Computed values

Crystal	Symmetry	Case	Functional	Result	experimental value
monoclinic CaB2TeO6	No. 14	-	PET-MAD, harmonic, on a structure that the potential relaxed and DFT didn't	lowest zone-center optical phonon frequency (MLIP, imaginary shown as negative) 52 1/cm; highest Γ-point phonon frequency without LO-TO splitting (machine-learning potential) 1399 1/cm; lowest vibrational wavenumber among modes that double the unit cell (machine-learned force field, negative when imaginary) 30 1/cm; largest imaginary phonon frequency from a machine-learning potential (given as negative, 0 if none) 0 1/cm; highest phonon wavenumber calculated with a machine-learning force field 1401 1/cm; mean phonon frequency ⟨ω⟩ (MLIP) 507 1/cm	-
monoclinic Hf2O3Se	No. 11	-	r²SCAN+rVV10	atomic volume 18 Å³/atom	-
monoclinic Ga3Ca3As4	No. 11	-	r²SCAN	E_f -0.9 eV per atom	-
3C-silicon carbide	No. 216	(110) surface	r²SCAN	surface energy 3.2 J/m²	SiC (phase not stated): mean surface energy = 2.8 J/m² (ceramic)
triclinic SnS3	No. 1	-	r²SCAN+rVV10	ρ_calc 3.63 g cm⁻³; decomposition energy (negative if stable) 12 meV/atom; E_coh 3.55 eV per atom	-
Nb2VO6	P42/mnm	-	r²SCAN+U	largest atomic magnetic moment 2.04 μ_B; magnetic polarization J 0.00 T; lowest energy among non-FM spin configurations, referenced to FM -13 meV per magnetic atom	-
tetragonal CuNaO	No. 139	-	r²SCAN	E_f -1.1 eV per atom	-
orthorhombic Zn3O	No. 63	-	r²SCAN	atomic volume 15 Å³/atom	-